## rock-salt TaC (Fm$\bar{3}$m), (001) surface plane, 4.5 Å slab
DFT (PBE) results
D(E) averaged from about 0.2 eV below to about 0.2 eV above E$_F$: 0.379 states/eV per atom

## δ-WN (P$\bar{6}$m2)
DFT (PBE) results
D(E) averaged from about 0.2 eV below to about 0.2 eV above E$_F$: 0.520 states/eV per atom
mean carrier speed at the Fermi energy: 6.974 10⁵ m/s

## omega-Ti, (11$\bar{2}$0) surface plane, 4.5 Å slab
DFT (PBEsol) results
D(E) averaged from about 0.2 eV below to about 0.2 eV above E$_F$: 2.243 states/eV per atom

## rhombohedral Sb, (0001) surface plane, 11.1 Å slab
DFT-LDA results
remark: doubtful
D(E) averaged from about 0.2 eV below to about 0.2 eV above E$_F$: 0.070 states/eV per atom

## PdInSn (P3m1), (11-20) surface, 3.4 Å film
DFT (PBE) results
remark: doubtful
D(E) averaged from about 0.2 eV below to about 0.2 eV above E$_F$: 0.630 states/eV per atom

## Co-Ag-Al compound CoAgAl$_2$, (110) thin film, film thickness ~8 Å, plane indexed on the ordered lattice, Sn replacing the outermost Al atoms
WC results
remark: doubtful
D(E) averaged from about 0.2 eV below to about 0.2 eV above E$_F$: 0.474 states/eV per atom

## AuSbTe$_2$ (R3m)
DFT (PBEsol) results
D(E) averaged from about 0.2 eV below to about 0.2 eV above E$_F$: 0.572 states/eV per atom

## Cu$_2$Sb (copper antimonide), (001) thin film, approximately 12 Å thick, with Pb on the outermost Sb sites
optB88-vdW results
D(E) averaged from about 0.2 eV below to about 0.2 eV above E$_F$: 0.431 states/eV per atom